Relaxed structures from a DFT study of Cp adsorbed on Al-terminated Ni2Al3(10-11)

They can include metastable forms and reference structures, such as a clean host or a free molecule. Learned potentials proposed many of the starting structures, and made any amorphous part.

A slab (Al60C5H5Ni30), relaxed in rev-vdW-DF2 with the first 50 atoms held:
100
Lattice="11.7163 0 0 -5.5533 10.3166 0 0 0 25" pbc="T T F"
Al 5.361 1.13 6
Al 1.908 3.193 6
Al -1.546 5.256 6
Al 6.716 7.32 6
Al 3.262 9.383 6
Al 2.685 0.572 6.107
Al 8.154 1.882 6.054
Al -0.769 2.635 6.107
Al 4.7 3.946 6.054
Al 7.493 4.698 6.107
Al 1.246 6.009 6.054
Al 4.039 6.762 6.107
Al -2.208 8.072 6.054
Al 0.585 8.825 6.107
Al 6.055 10.136 6.054
Ni 9.837 0.777 7.418
Ni 6.383 2.841 7.418
Ni 2.929 4.904 7.418
Ni -0.524 6.967 7.418
Ni -3.978 9.031 7.418
Ni 7.162 0.221 7.528
Ni 3.708 2.284 7.528
Ni 0.254 4.348 7.528
Ni -3.2 6.411 7.528
Ni 5.063 8.474 7.528
Al 2.598 0.427 8.839
Al -0.856 2.49 8.839
Al 7.407 4.553 8.839
Al 3.953 6.617 8.839
Al 0.499 8.68 8.839
Al 5.391 1.179 8.892
Al 8.184 1.932 8.946
Al 1.937 3.243 8.892
Al 4.73 3.995 8.946
Al -1.517 5.306 8.892
Al 1.276 6.059 8.946
Al 6.746 7.369 8.892
Al -2.178 8.122 8.946
Al 3.292 9.433 8.892
Al 6.085 10.185 8.946
Ni 7.074 0.074 10.257
Ni 3.62 2.138 10.257
Ni 0.166 4.201 10.257
Ni -3.287 6.264 10.257
Ni 4.975 8.328 10.257
Ni 0.945 1.582 10.366
Ni 9.207 3.645 10.366
Ni 5.753 5.708 10.366
Ni 2.299 7.771 10.366
Ni -1.155 9.835 10.366
Al 8.1 1.804 11.645
Al 4.636 3.886 11.634
Al -2.23 7.988 11.634
Al 6.011 10.05 11.644
Al 2.618 0.44 11.703
Al -0.834 2.527 11.725
Al 7.409 4.577 11.703
Al -1.503 5.353 11.75
Al 1.186 5.908 11.7
Al 3.324 9.486 11.748
Al 5.401 1.242 11.757
Al 1.972 3.277 11.75
Al 3.988 6.666 11.766
Al 6.796 7.407 11.756
Al 0.525 8.735 11.765
Ni 0.837 1.395 13.188
Ni 6.43 2.946 13.244
Ni 9.095 3.462 13.188
Ni 2.942 4.985 13.234
Ni 5.627 5.516 13.241
Ni -0.459 7.016 13.233
Ni 2.209 7.621 13.152
Ni -3.908 9.121 13.244
Ni -1.264 9.632 13.24
Ni 9.888 0.862 13.253
Al 2.753 0.701 14.434
Al 5.42 1.072 14.437
Al 7.994 1.622 14.412
Al 1.796 3.25 14.425
Al 4.474 3.61 14.37
Al 7.575 4.82 14.434
Al -1.443 5.185 14.425
Al 6.638 7.343 14.437
Al -2.396 7.713 14.37
Al 5.9 9.87 14.411
Al -0.773 2.629 14.509
Al 3.25 9.366 14.473
Al 3.976 6.678 14.647
Al 0.54 8.729 14.647
Al 1.196 5.924 14.707
C 1.683 6.739 16.512
C 3.235 6.92 16.565
C 1.097 8.186 16.566
C 3.432 8.346 16.92
C 2.252 9.044 16.923
H 3.755 6.222 17.241
H 0.232 8.306 17.238
H 4.399 8.773 17.195
H 2.16 10.097 17.198
H 1.326 6.136 17.364

A slab (Al60C5H5Ni30), relaxed in rev-vdW-DF2 with the first 50 atoms held:
100
Lattice="11.7163 0 0 -5.5533 10.3166 0 0 0 25" pbc="T T F"
Al 5.361 1.13 6
Al 1.908 3.193 6
Al -1.546 5.256 6
Al 6.716 7.32 6
Al 3.262 9.383 6
Al 2.685 0.572 6.107
Al 8.154 1.882 6.054
Al -0.769 2.635 6.107
Al 4.7 3.946 6.054
Al 7.493 4.698 6.107
Al 1.246 6.009 6.054
Al 4.039 6.762 6.107
Al -2.208 8.072 6.054
Al 0.585 8.825 6.107
Al 6.055 10.136 6.054
Ni 9.837 0.777 7.418
Ni 6.383 2.841 7.418
Ni 2.929 4.904 7.418
Ni -0.524 6.967 7.418
Ni -3.978 9.031 7.418
Ni 7.162 0.221 7.528
Ni 3.708 2.284 7.528
Ni 0.254 4.348 7.528
Ni -3.2 6.411 7.528
Ni 5.063 8.474 7.528
Al 2.598 0.427 8.839
Al -0.856 2.49 8.839
Al 7.407 4.553 8.839
Al 3.953 6.617 8.839
Al 0.499 8.68 8.839
Al 5.391 1.179 8.892
Al 8.184 1.932 8.946
Al 1.937 3.243 8.892
Al 4.73 3.995 8.946
Al -1.517 5.306 8.892
Al 1.276 6.059 8.946
Al 6.746 7.369 8.892
Al -2.178 8.122 8.946
Al 3.292 9.433 8.892
Al 6.085 10.185 8.946
Ni 7.074 0.074 10.257
Ni 3.62 2.138 10.257
Ni 0.166 4.201 10.257
Ni -3.287 6.264 10.257
Ni 4.975 8.328 10.257
Ni 0.945 1.582 10.366
Ni 9.207 3.645 10.366
Ni 5.753 5.708 10.366
Ni 2.299 7.771 10.366
Ni -1.155 9.835 10.366
Al 8.128 1.798 11.634
Al 4.647 3.865 11.642
Al 1.198 5.922 11.643
Al -2.269 8.005 11.633
Al 2.618 0.449 11.721
Al 7.425 4.565 11.699
Al 3.974 6.652 11.73
Al 0.503 8.702 11.696
Al 3.304 9.48 11.745
Al 5.99 10.036 11.694
Al 5.435 1.22 11.758
Al -0.826 2.55 11.774
Al 1.962 3.277 11.802
Al -1.506 5.366 11.757
Al 6.78 7.405 11.753
Ni 0.856 1.421 13.15
Ni 9.896 0.829 13.23
Ni 6.452 2.932 13.243
Ni 9.093 3.444 13.236
Ni 5.652 5.527 13.177
Ni -0.481 7.078 13.231
Ni 2.187 7.591 13.181
Ni -1.276 9.64 13.222
Ni 2.973 4.985 13.272
Ni -3.96 9.114 13.252
Al 5.29 1.154 14.437
Al 7.97 1.535 14.379
Al 4.551 3.69 14.405
Al 7.565 4.829 14.432
Al -1.469 5.19 14.438
Al 1.084 5.776 14.412
Al 6.6 7.373 14.432
Al -2.429 7.73 14.372
Al 0.664 8.942 14.43
Al 3.359 9.31 14.415
Al 2.657 0.56 14.531
Al 4.033 6.748 14.515
Al 1.872 3.191 14.576
Al -0.843 2.531 14.668
Al 5.996 10.05 14.663
C -0.061 2.056 16.498
C 1.393 2.634 16.53
C 0.125 0.505 16.56
C 1.549 0.299 16.882
C 2.255 1.481 16.868
H 3.305 1.572 17.152
H 1.535 3.507 17.186
H -3.574 9.647 17.152
H 5.599 10.294 17.238
H -0.654 2.424 17.353

A slab (Al60C5H5Ni30), relaxed in rev-vdW-DF2 with the first 50 atoms held:
100
Lattice="11.7163 0 0 -5.5533 10.3166 0 0 0 25" pbc="T T F"
Al 5.361 1.13 6
Al 1.908 3.193 6
Al -1.546 5.256 6
Al 6.716 7.32 6
Al 3.262 9.383 6
Al 2.685 0.572 6.107
Al 8.154 1.882 6.054
Al -0.769 2.635 6.107
Al 4.7 3.946 6.054
Al 7.493 4.698 6.107
Al 1.246 6.009 6.054
Al 4.039 6.762 6.107
Al -2.208 8.072 6.054
Al 0.585 8.825 6.107
Al 6.055 10.136 6.054
Ni 9.837 0.777 7.418
Ni 6.383 2.841 7.418
Ni 2.929 4.904 7.418
Ni -0.524 6.967 7.418
Ni -3.978 9.031 7.418
Ni 7.162 0.221 7.528
Ni 3.708 2.284 7.528
Ni 0.254 4.348 7.528
Ni -3.2 6.411 7.528
Ni 5.063 8.474 7.528
Al 2.598 0.427 8.839
Al -0.856 2.49 8.839
Al 7.407 4.553 8.839
Al 3.953 6.617 8.839
Al 0.499 8.68 8.839
Al 5.391 1.179 8.892
Al 8.184 1.932 8.946
Al 1.937 3.243 8.892
Al 4.73 3.995 8.946
Al -1.517 5.306 8.892
Al 1.276 6.059 8.946
Al 6.746 7.369 8.892
Al -2.178 8.122 8.946
Al 3.292 9.433 8.892
Al 6.085 10.185 8.946
Ni 7.074 0.074 10.257
Ni 3.62 2.138 10.257
Ni 0.166 4.201 10.257
Ni -3.287 6.264 10.257
Ni 4.975 8.328 10.257
Ni 0.945 1.582 10.366
Ni 9.207 3.645 10.366
Ni 5.753 5.708 10.366
Ni 2.299 7.771 10.366
Ni -1.155 9.835 10.366
Al 8.127 1.797 11.63
Al 4.643 3.866 11.645
Al 1.203 5.921 11.645
Al -2.269 8.008 11.63
Al 5.439 1.223 11.748
Al 7.427 4.572 11.7
Al -1.501 5.369 11.748
Al 3.974 6.652 11.729
Al 0.505 8.707 11.7
Al 5.997 10.039 11.662
Al 2.631 0.472 11.755
Al -0.831 2.541 11.755
Al 1.955 3.273 11.821
Al 6.776 7.403 11.752
Al 3.307 9.475 11.752
Ni 0.842 1.41 13.146
Ni 9.89 0.829 13.236
Ni 6.453 2.937 13.226
Ni 9.099 3.442 13.228
Ni 5.651 5.524 13.187
Ni -0.472 7.074 13.226
Ni 2.186 7.595 13.187
Ni -3.958 9.101 13.236
Ni -1.282 9.643 13.228
Ni 2.981 4.99 13.275
Al 5.28 1.164 14.423
Al 7.957 1.546 14.373
Al 4.558 3.688 14.416
Al 7.564 4.805 14.441
Al -1.477 5.2 14.423
Al 1.087 5.762 14.416
Al 6.629 7.349 14.433
Al -2.41 7.739 14.373
Al 0.647 8.938 14.441
Al 3.33 9.321 14.434
Al 4.039 6.762 14.511
Al 2.631 0.505 14.608
Al -0.802 2.556 14.608
Al 1.902 3.184 14.615
Al 5.973 9.998 14.567
C 2.022 0.96 16.53
C -0.112 2.237 16.53
C 1.445 2.417 16.463
C 0.862 0.103 16.85
C -0.319 0.809 16.851
H 10.431 0.381 17.131
H -4.612 9.366 17.13
H 2.869 0.826 17.22
H -0.629 2.921 17.22
H 1.811 3.028 17.306

A slab (Al60C5H5Ni30), relaxed in rev-vdW-DF2 with the first 50 atoms held:
100
Lattice="11.7163 0 0 -5.5533 10.3166 0 0 0 25" pbc="T T F"
Al 5.361 1.13 6
Al 1.908 3.193 6
Al -1.546 5.256 6
Al 6.716 7.32 6
Al 3.262 9.383 6
Al 2.685 0.572 6.107
Al 8.154 1.882 6.054
Al -0.769 2.635 6.107
Al 4.7 3.946 6.054
Al 7.493 4.698 6.107
Al 1.246 6.009 6.054
Al 4.039 6.762 6.107
Al -2.208 8.072 6.054
Al 0.585 8.825 6.107
Al 6.055 10.136 6.054
Ni 9.837 0.777 7.418
Ni 6.383 2.841 7.418
Ni 2.929 4.904 7.418
Ni -0.524 6.967 7.418
Ni -3.978 9.031 7.418
Ni 7.162 0.221 7.528
Ni 3.708 2.284 7.528
Ni 0.254 4.348 7.528
Ni -3.2 6.411 7.528
Ni 5.063 8.474 7.528
Al 2.598 0.427 8.839
Al -0.856 2.49 8.839
Al 7.407 4.553 8.839
Al 3.953 6.617 8.839
Al 0.499 8.68 8.839
Al 5.391 1.179 8.892
Al 8.184 1.932 8.946
Al 1.937 3.243 8.892
Al 4.73 3.995 8.946
Al -1.517 5.306 8.892
Al 1.276 6.059 8.946
Al 6.746 7.369 8.892
Al -2.178 8.122 8.946
Al 3.292 9.433 8.892
Al 6.085 10.185 8.946
Ni 7.074 0.074 10.257
Ni 3.62 2.138 10.257
Ni 0.166 4.201 10.257
Ni -3.287 6.264 10.257
Ni 4.975 8.328 10.257
Ni 0.945 1.582 10.366
Ni 9.207 3.645 10.366
Ni 5.753 5.708 10.366
Ni 2.299 7.771 10.366
Ni -1.155 9.835 10.366
Al 4.643 3.876 11.638
Al 6.022 10.052 11.638
Al 2.612 0.435 11.705
Al 8.103 1.796 11.651
Al -0.835 2.519 11.711
Al 7.423 4.586 11.711
Al -1.491 5.348 11.75
Al 1.171 5.919 11.705
Al 3.954 6.633 11.704
Al -2.251 7.963 11.705
Al 3.333 9.473 11.75
Al 5.407 1.235 11.75
Al 1.97 3.286 11.768
Al 6.769 7.419 11.768
Al 0.524 8.722 11.76
Ni 0.834 1.4 13.187
Ni 9.1 3.464 13.192
Ni 5.646 5.524 13.187
Ni -0.483 7.036 13.214
Ni 2.197 7.616 13.185
Ni -1.243 9.67 13.187
Ni 9.906 0.864 13.251
Ni 6.428 2.942 13.252
Ni 2.953 5.025 13.298
Ni -3.882 9.107 13.299
Al 2.752 0.705 14.429
Al 5.408 1.091 14.422
Al 8.015 1.649 14.443
Al 4.496 3.65 14.395
Al 4.125 6.883 14.428
Al 3.206 9.405 14.422
Al 5.891 9.815 14.395
Al -0.747 2.697 14.464
Al 1.807 3.259 14.455
Al 7.54 4.748 14.464
Al -1.532 5.276 14.459
Al 6.822 7.262 14.456
Al 1.166 5.959 14.693
Al -2.212 7.973 14.695
Al 0.554 8.772 14.671
C 0.101 8.014 16.523
C 0.686 6.575 16.624
C -1.442 7.833 16.624
C -0.449 5.735 17.054
C -1.63 6.431 17.052
H 1.589 6.482 17.249
H -0.351 4.689 17.349
H -2.593 6.011 17.347
H -1.956 8.576 17.255
H 0.482 8.659 17.333

A slab (Al60C5H5Ni30), relaxed in rev-vdW-DF2 with the first 50 atoms held:
100
Lattice="11.7163 0 0 -5.5533 10.3166 0 0 0 25" pbc="T T F"
Al 5.361 1.13 6
Al 1.908 3.193 6
Al -1.546 5.256 6
Al 6.716 7.32 6
Al 3.262 9.383 6
Al 2.685 0.572 6.107
Al 8.154 1.882 6.054
Al -0.769 2.635 6.107
Al 4.7 3.946 6.054
Al 7.493 4.698 6.107
Al 1.246 6.009 6.054
Al 4.039 6.762 6.107
Al -2.208 8.072 6.054
Al 0.585 8.825 6.107
Al 6.055 10.136 6.054
Ni 9.837 0.777 7.418
Ni 6.383 2.841 7.418
Ni 2.929 4.904 7.418
Ni -0.524 6.967 7.418
Ni -3.978 9.031 7.418
Ni 7.162 0.221 7.528
Ni 3.708 2.284 7.528
Ni 0.254 4.348 7.528
Ni -3.2 6.411 7.528
Ni 5.063 8.474 7.528
Al 2.598 0.427 8.839
Al -0.856 2.49 8.839
Al 7.407 4.553 8.839
Al 3.953 6.617 8.839
Al 0.499 8.68 8.839
Al 5.391 1.179 8.892
Al 8.184 1.932 8.946
Al 1.937 3.243 8.892
Al 4.73 3.995 8.946
Al -1.517 5.306 8.892
Al 1.276 6.059 8.946
Al 6.746 7.369 8.892
Al -2.178 8.122 8.946
Al 3.292 9.433 8.892
Al 6.085 10.185 8.946
Ni 7.074 0.074 10.257
Ni 3.62 2.138 10.257
Ni 0.166 4.201 10.257
Ni -3.287 6.264 10.257
Ni 4.975 8.328 10.257
Ni 0.945 1.582 10.366
Ni 9.207 3.645 10.366
Ni 5.753 5.708 10.366
Ni 2.299 7.771 10.366
Ni -1.155 9.835 10.366
Al 4.667 3.862 11.638
Al -2.265 8.003 11.638
Al 2.599 0.443 11.704
Al 8.111 1.774 11.706
Al 1.979 3.283 11.75
Al 7.42 4.562 11.704
Al -1.501 5.362 11.75
Al 1.195 5.923 11.651
Al 3.974 6.646 11.711
Al 0.515 8.713 11.711
Al 3.317 9.475 11.749
Al 5.979 10.046 11.706
Al 5.414 1.229 11.768
Al -0.831 2.532 11.76
Al 6.778 7.413 11.768
Ni 9.879 0.847 13.214
Ni 0.843 1.427 13.186
Ni 9.119 3.482 13.186
Ni 5.642 5.527 13.187
Ni 2.192 7.591 13.192
Ni -1.261 9.651 13.187
Ni 6.48 2.918 13.299
Ni 2.998 4.991 13.252
Ni -0.48 7.069 13.252
Ni -3.956 9.153 13.299
Al 2.771 0.694 14.428
Al 1.854 3.216 14.421
Al 4.538 3.626 14.396
Al 7.56 4.833 14.428
Al -1.501 5.22 14.421
Al 1.107 5.776 14.443
Al -2.412 7.778 14.396
Al 5.469 1.073 14.456
Al 4.061 6.825 14.465
Al 6.615 7.387 14.456
Al 0.632 8.875 14.465
Al 3.276 9.405 14.458
Al 8.151 1.787 14.696
Al -0.798 2.586 14.668
Al 5.972 10.088 14.696
C 10.468 1.833 16.523
C 11.045 0.391 16.626
C 8.925 1.66 16.627
C 8.73 0.262 17.06
C 4.352 9.875 17.058
H 0.232 0.296 17.251
H 8.414 2.411 17.25
H -0.862 2.478 17.33
H 4.445 8.828 17.354
H 2.21 10.165 17.356
